Simulation summary

Crystal & Space group & Case & Functional & Result & experiment \\
\hline
Cr3Si-type PtTi$_{3}$ & - & - & r2SCAN & a-axis lattice constant 5.026 Å; crystal density 8.862 g/cm³; mean nearest-neighbour (NN) spacing 2.587 Å; average bond length from Pt to its 12 closest atoms 2.809 Å & a = 5.032 Å (A15) \\
CuNiLaSi$_{2}$ & P4/nmm, #129 & - & r2SCAN & a-axis lattice constant 4.115 Å; unit cell dimension c 9.743 Å; crystal density 6.388 g/cm³; mean nearest-neighbour (NN) spacing 2.536 Å; average bond length from Ni to its 5 closest atoms 2.361 Å & - \\
CoTaZr & Fmmm, #69 & - & r2SCAN & a-axis lattice constant 5.186 Å; b 8.536 Å; unit cell dimension c 8.969 Å; crystal density 11.08 g/cm³; mean nearest-neighbour (NN) spacing 2.631 Å; average bond length from Zr to its 15 closest atoms 3.052 Å & - \\
antiperovskite Sr3SnO & Pm-3m & - & r2SCAN & a-axis lattice constant 5.147 Å; crystal density 4.842 g/cm³; mean nearest-neighbour (NN) spacing 2.787 Å; average bond length from Sn to its 12 closest atoms 3.639 Å & a = 5.12 Å (perovskite type, X-ray diffraction), density 4.78 g/cm³ (perovskite type) \\
NbP$_{2}$ & C2/m, #12 & - & r2SCAN & a-axis lattice constant 8.865 Å; b 3.292 Å; unit cell dimension c 7.548 Å; crystal density 5.342 g/cm³; mean nearest-neighbour (NN) spacing 2.457 Å; interaxial angle β in the conventional cell 119.1 ° & density 5.392 g/cm³ (X-ray) \\
Sn$_{2}$GaY$_{2}$ & Immm, #71 & - & r2SCAN & a-axis lattice constant 4.134 Å; b 6.897 Å; unit cell dimension c 8.952 Å; crystal density 6.310 g/cm³; mean nearest-neighbour (NN) spacing 2.984 Å; average bond length from Ga to its 8 closest atoms 3.038 Å & - \\
B2AsP & Pmc21 & - & HSE06 & a-axis lattice constant 3.265 Å; b 5.661 Å; unit cell dimension c 5.412 Å; crystal density 4.233 g/cm³; mean nearest-neighbour (NN) spacing 1.978 Å; average bond length from As to its 4 closest atoms 2.054 Å & - \\
CrSCl & - & sheet, bilayer, 180° twist, Cl on top of Cl & r²SCAN+rVV10 & a-axis lattice constant 3.420 Å; mean nearest-neighbour (NN) spacing 2.379 Å; distance between the outermost atomic planes 8.595 Å; centre-to-centre interlayer spacing 5.861 Å & - \\
tetragonal NbKO$_{3}$ & - & - & HSE06 & a-axis lattice constant 3.958 Å; unit cell dimension c 4.120 Å; crystal density 4.632 g/cm³; mean nearest-neighbour (NN) spacing 2.080 Å; average bond length from K to its 12 closest atoms 2.839 Å & a = 3.997, c = 4.064 Å (tetragonal, phase above 224 C); NbKO3 (orthorhombic, Amm2): density 4.617 g/cm³ \\
cubic perovskite AlLaO$_{3}$ & - & - & HSE06 & a-axis lattice constant 3.776 Å; crystal density 6.594 g/cm³; mean nearest-neighbour (NN) spacing 2.045 Å; average bond length from La to its 12 closest atoms 2.670 Å & a = 3.791 Å (cubic perovskite); AlLaO3 (pseudocubic perovskite, R-3c): density 6.51 g/cm³ (single crystal, 298 K) \\
FeMoV$_{6}$ & Pm-3, #200 & - & r2SCAN & a-axis lattice constant 4.726 Å; crystal density 7.197 g/cm³; mean nearest-neighbour (NN) spacing 2.383 Å; average bond length from V to its 14 closest atoms 2.746 Å & - \\
ZnPd$_{4}$Sr$_{2}$Ge$_{3}$ & P-4m2, #115 & - & r2SCAN & a-axis lattice constant 4.424 Å; unit cell dimension c 10.06 Å; crystal density 7.456 g/cm³; mean nearest-neighbour (NN) spacing 2.693 Å; average bond length from Pd to its 4 closest atoms 2.540 Å & - \\